Calculated properties

At the PBEsol level, Hf3NiSi4 [Pm] (+2.25% biaxial strain in the (010) plane) shows a near-Fermi-level density of states (DOS, window half-width ≈ 0.2 eV) of 0.515 states/eV per atom, an E(ε) − E(0) of 9.084 meV per atom and a ⟨σ∥⟩ (tension positive) of 3.667 GPa.
According to PBE+D3(BJ), ZnSnN2 [#187] has a near-Fermi-level density of states (DOS, window half-width ≈ 0.2 eV) of 0.257 states/eV per atom and an average Fermi velocity of 3.002 10⁵ m/s.
At the LAK level, YPtMg [P-62m] shows a near-Fermi-level density of states (DOS, window half-width ≈ 0.2 eV) of 0.692 states/eV per atom.
At the rev-vdW-DF2 level, a free-standing 2D crystal of HfMoS4 (isotropic in-plane strain of +0.75%) shows a near-Fermi-level density of states (DOS, window half-width ≈ 0.2 eV) of 0.536 states/eV per atom, an E(ε) − E(0) of 1.406 meV per atom and an average in-plane stress σ2D (+ tensile, − compressive) of 0.997 N/m.
According to r2SCAN+SOC, TaW6 [#12] (-3.6% biaxial strain parallel to (001), zero out-of-plane strain) (remark: doubtful: the k-mesh, or the interpolation on it, may be too coarse) has a near-Fermi-level density of states (DOS, window half-width ≈ 0.2 eV) of 0.354 states/eV per atom.
According to SCAN, PdNiGe2 [#31] has a near-Fermi-level density of states (DOS, window half-width ≈ 0.2 eV) of 0.290 states/eV per atom.
At the PBEsol level, PbSnHfRuO6 [#216] (remark: doubtful) shows a near-Fermi-level density of states (DOS, window half-width ≈ 0.2 eV) of 0.317 states/eV per atom and a largest atomic spin magnetic moment of 1.345 μ_B.
According to PBEsol, Ru3Cu [#25] (using the Ru3Pt cell parameters) has a near-Fermi-level density of states (DOS, window half-width ≈ 0.2 eV) of 1.322 states/eV per atom and an average Fermi velocity of 2.654 10⁵ m/s.
At the r2SCAN level, TaNb2C3 [Immm] (+2% biaxial strain in the (001) plane, other dimensions held) shows a near-Fermi-level density of states (DOS, window half-width ≈ 0.2 eV) of 0.340 states/eV per atom, an E(ε) − E(0) of 20.62 meV per atom and a ⟨σ∥⟩ (tension positive) of 14.10 GPa.
At the PBEsol level, K2TeBrF6 [Fm-3m] (at 1 GPa) shows a near-Fermi-level density of states (DOS, window half-width ≈ 0.2 eV) of 0.359 states/eV per atom.
At the revPBE level, MoN [P63/mmc] shows a near-Fermi-level density of states (DOS, window half-width ≈ 0.2 eV) of 0.376 states/eV per atom.
At the r2SCAN level, WRuO4 [Cmmm] (-2% biaxial strain in the (010) plane) shows a near-Fermi-level density of states (DOS, window half-width ≈ 0.2 eV) of 0.394 states/eV per atom.